Crystal & Symmetry & Case & Theory & Remark & Result \\
\hline
β-Si3N4(0001) with 6.0 NH2/nm² and 6.0 NH/nm² & - & band of the antisymmetric Si-N stretch of NH bonded to two Si (2 modes per cell) at the reacting site before the step N-H* + MoCl5 → N-MoCl4* + HCl, 1.5 nm² cell & PBEsol & not checked against measurements; less sure, as it couples to atoms that were held; rough, from few k-points & infrared intensity per cell, sum of the two in-plane polarizations 940 km/mol \\
wurtzite AlN & P63mc & interstitial O, net spin 1 μB at charge +1 and 0 μB at charge 0 & r2SCAN & the same atoms are lower as another defect; such energies were too low in their lab check & classical (Franck-Condon) emission energy for radiative electron capture at charge +1 3.08 eV; vertical hole photoionization energy of the defect in charge state +1 1.82 eV \\
bare (110)-oriented tantalum surface & - & ordered monolayer of the sulfonic acid C18H38O3S (R-SO3H → RSO3* + ½ H2, R = octadecyl), 3.72 molecules per nm², 2 per cell & BEEF-vdW on rev-vdW-DF2 geometries & this kind of calculation missed its lab check; such changes were mostly too negative & work function shift relative to the uncoated surface -2.65 eV \\
α-Al2O3 & R-3c & Mo on the Al site, net spin 3 μB at charge 0 and 2 μB at charge -1 & r2SCAN & such values missed their lab check & structural relaxation energy of the q = 0 state from the atomic positions of the q = -1 state 1.25 eV; Huang–Rhys factor S for relaxation in charge state 0 from the geometry of charge state -1 17; ħω_eff, charge state q = 0, along the 0/-1 configuration coordinate 62 meV; structural relaxation energy of the q = -1 state from the atomic positions of the q = 0 state 1.09 eV; Huang–Rhys factor S for relaxation in charge state -1 from the geometry of charge state 0 16; ħω_eff, charge state q = -1, along the 0/-1 configuration coordinate 58 meV \\